When an unsupported 6-cation-layer (001) slab cleaved from ferroelectric o-ZrO2 (Pca21) (polar axis: c, cell: 1×2 (53 Å²), adsorbates per cell: 2 OH⁻ on the positive face and 2 H⁺ on the negative, doping per cell: 1 Ce_Zr, dopant position: outermost cation layer of the positive face) is calculated with LDA on r²SCAN+rVV10 geometries (remark: the same calculation in r2SCAN+rVV10 missed its lab check), the Ce segregation energy relative to the film center, negative when favorable is -0.411 eV per Ce.